DFT results

formula & theory & remark & result \\
\hline
FeNi3(100) [Pm-3m]/BaHI(001) [P4/nmm] interface & r2SCAN+rVV10 & this method failed a lab check: work of separation & work of separation 0.799 J/m² \\
Cu2GeSe3(010) [Cc]/CuInS2(110) [I-42d] interface & r2SCAN+rVV10 & - & work of separation 1.20 J/m²; shortest distance across 2.28 Å; interface dipole 0.224 eV \\